Computed values

| Crystal | Symmetry | Case | Theory | Remark | Result |
|---|---|---|---|---|---|
| hafnium oxide | Pca2$_{1}$ | complex of a zirconium-for-hafnium substitution and a titanium-for-hafnium substitution, charge -1, spin 1/2, about C1 symmetry, nucleus: O with 1 Ti at 2.03 Å, 1 Hf at 2.11 Å and 1 Zr at 2.11 Å, 2.03 Å from the atom with the most spin | HSE06 hybrid DFT | the electron may be partly the host's own | ¹⁷O A$_{iso}$ 3.81 MHz; anisotropic part b of the ¹⁷O hyperfine interaction (A∥ = a$_{iso}$ + 2b) -1.64 MHz; ¹⁷O NQCC 1.92 MHz; EFG asymmetry parameter η 0.46; Voronoi spin population of the atom 0.011 electrons; atomic s spin population ρ$_{s}$ (PAW sphere) -0.001 electrons |
| monoclinic zirconia | - | complex of a niobium-for-zirconium substitution and a hafnium-for-zirconium substitution, charge -1, spin 1, about C1 symmetry, nucleus: O with 3 Zr at 2.15 to 2.23 Å and 1 Nb at 2.28 Å, 2.28 Å from the atom with the most spin | r²SCAN on HSE06 geometries | in a test radical the isotropic part was over 25% off the all-electron value | ¹⁷O A$_{iso}$ -1.64 MHz; anisotropic part b of the ¹⁷O hyperfine interaction (A∥ = a$_{iso}$ + 2b) 1.38 MHz |